{"formula": "CaPd2Au4", "sg": "I4/mmm", "case": "cadmium substitutional on palladium, 1 out of 8", "xc": "r²SCAN", "substitution energy [eV]": -0.5}
{"formula": "corundum-type In2O3", "case": "gold substitutional on indium, 6.25% Au doping", "xc": "PBE0", "calculated widest gap near the Fermi level [eV]": 2.330, "calculated gap between filled and empty levels [eV]": 2.330, "net spin moment of the cell [μB]": 2, "largest spin moment on one atom [μB]": 0.952, "experimental value": "undoped In2O3 (corundum type, R-3c): band gap = 3.0 eV (approximate)"}
{"formula": "SnSTe", "sg": "Imma", "xc": "HSE06", "remark": "doubtful: it includes the strain energy of another functional's geometry", "formation energy [eV per atom]": -0.2}
{"formula": "Mg3Y4Sn", "sg": "R-3m", "case": "silver substitutional on magnesium (next to 3 Mg, 3 Sn and 8 Y), 1 out of 12", "xc": "PBEsol", "density of states within about 0.4 eV of the Fermi level [states/eV per atom]": 0.826}
{"formula": "HfWO5", "sg": "Pm", "case": "neutral O vacancy (site 5 of 10), 28-atom cell", "xc": "HSE06", "remark": "doubtful: the moment doesn't fit the electron count, so bands are partly filled on this k-mesh", "calculated widest gap near the Fermi level [eV]": 1.566, "calculated gap between filled and empty levels [eV]": 0.000, "net spin moment of the cell [μB]": 1, "largest spin moment on one atom [μB]": 0.834}
{"formula": "YSc3Al3N7", "sg": "Cm", "xc": "r²SCAN", "lattice constant a [Å]": 10.26, "lattice constant b [Å]": 3.084, "lattice constant c [Å]": 9.502}
{"formula": "K2ScRuO6", "sg": "Fm-3m", "case": "barium substitutional on potassium, 1 out of 8", "xc": "r²SCAN", "remark": "doubtful", "substitution energy [eV]": -4.1}
{"formula": "ordered Cs0.2K0.8H", "sg": "C2/m", "case": "(100) surface, 11.7 Å thick film", "xc": "PET-OMAD-S+D3(BJ) (machine-learned potential)", "surface energy [J/m²]": 0.5}
{"formula": "Fr2Tl3I5", "sg": "C2/m", "case": "(010) surface, 10.1 Å thick film", "xc": "r2SCAN+D3(BJ)-ATM", "electron affinity [eV]": 1.6}
{"formula": "Sr3Mg2Au3Sn", "sg": "Amm2", "case": "(110) surface, 8.2 Å film", "xc": "PET-OMAD-S (machine-learned potential)", "surface energy [J/m²]": 0.8}
{"formula": "Mg2SnGeN4", "sg": "Pc", "xc": "PBEsol", "mean electron effective mass [electron masses]": 0.20}
{"formula": "ordered Ga0.5Al0.5Sb", "sg": "Pmm2", "case": "neutral aluminum on the antimony site (site 1 of 6), supercell size: 24 atoms", "xc": "TASK", "calculated widest gap near the Fermi level [eV]": 0.959, "calculated gap between filled and empty levels [eV]": 0.000}
{"formula": "Hf5MoRu4", "sg": "P4/mmm", "case": "(110) surface, 6.8 Å thick film", "xc": "r²SCAN", "remark": "doubtful", "density of states within about 0.2 eV of the Fermi level [states/eV per atom]": 0.942}
{"formula": "Hf3TiN4", "sg": "C2/m", "case": "neutral Hf vacancy (site 3 of 4), 48-atom cell", "xc": "PBEsol", "density of states within about 0.4 eV of the Fermi level [states/eV per atom]": 0.319}
{"formula": "CoPtF6", "sg": "R-3", "case": "chromium substitutional on cobalt, 1 out of 4", "xc": "SCAN+rVV10", "remark": "doubtful: it includes the strain energy of another functional's geometry", "substitution energy [eV]": -1.9}
{"formula": "HgZn7S7Te", "sg": "Pm", "case": "In substituting for Zn (site 7 of 7), 1 in 14", "xc": "PBEsol", "calculated widest gap near the Fermi level [eV]": 0.533, "calculated gap between filled and empty levels [eV]": 0.000}
{"formula": "In3S4", "sg": "I41/amd", "case": "gold substitutional on indium (4-fold site), 1 out of 12", "xc": "r²SCAN", "lattice constant a [Å]": 7.756, "lattice constant c [Å]": 10.95, "mean distance from the doped site to its 4 nearest neighbours [Å]": 2.519, "change in volume per atom [%]": -2.345}
{"formula": "Y2SnC", "sg": "P63/mmc", "case": "(10-10) surface, 15.5 Å thick film", "xc": "PBEsol", "surface energy [J/m²]": 1.4}
{"formula": "FrCuO2", "sg": "Cmcm", "xc": "PBEsol", "remark": "without LO-TO splitting", "highest zone-center phonon frequency [cm⁻¹]": 657}
{"formula": "SnS", "sg": "I4/m", "case": "(100) surface, 16.6 Å thick film", "xc": "HSE06", "mean distance to the nearest neighbour [Å]": 2.573, "distance between the film's outermost nuclei [Å]": 14.46, "shortest distance between two atoms [Å]": 2.566}
{"formula": "V6Au", "sg": "R-3", "case": "(10-10) surface, 9.7 Å film", "xc": "r²SCAN", "surface energy [J/m²]": 2.5}
{"formula": "VPd3", "sg": "Pm-3m", "xc": "r2SCAN+SOC", "density of states within about 0.2 eV of the Fermi level [states/eV per atom]": 1.186, "largest spin moment on one atom [μB]": 1.689, "largest orbital moment on one atom, in size [μB]": 0.023}
{"formula": "TiNb", "sg": "P4/nmm", "case": "(110) surface, 9.2 Å thick film", "xc": "PBEsol", "surface energy [J/m²]": 2.1}
{"formula": "Mn7FeB8", "sg": "Cm", "xc": "PBEsol", "formation energy [eV per atom]": -0.5}
{"formula": "Ag2CdGeSe3Te", "sg": "Cm", "case": "(010) surface, 8.4 Å thick film", "xc": "HSE06", "calculated band gap [eV]": 1.9}
{"formula": "Nb4Co3", "sg": "P6/mmm", "xc": "HSE06", "formation energy [eV per atom]": 0.2}
{"formula": "Li3Hg2In3S8", "sg": "P-4", "xc": "SevenNet-0 (machine-learned potential)", "shear modulus (Hill average) [GPa]": 14.57, "Young's modulus (Hill average) [GPa]": 38.47, "elastic constant C11 [GPa]": 45.92, "elastic constant C12 [GPa]": 28.32, "elastic constant C13 [GPa]": 30.71, "elastic constant C33 [GPa]": 49.65}
{"formula": "MoMnFeGa", "sg": "F-43m", "xc": "HSE06", "calculated band gap [eV]": 0.0}
{"formula": "Ag2CdSiTe4", "sg": "I-42m", "case": "(100) surface, 9.4 Å thick film", "xc": "r²SCAN", "electron affinity [eV]": 4.7}
{"formula": "La2WO6", "sg": "P21/c", "xc": "CHGNet 0.3.0 (machine-learned potential)", "shear modulus (Hill average) [GPa]": 25.35, "Young's modulus (Hill average) [GPa]": 65.38, "Poisson's ratio (Hill average)": 0.290}
{"formula": "Pt7Ag4", "sg": "C2/m", "case": "(001) surface, 13.4 Å thick film", "xc": "SG4", "density of states within about 0.2 eV of the Fermi level [states/eV per atom]": 0.880}
{"formula": "Sc2TiNbGe2", "sg": "P-4m2", "xc": "r2SCAN+SOC", "density of states within about 0.2 eV of the Fermi level [states/eV per atom]": 0.725}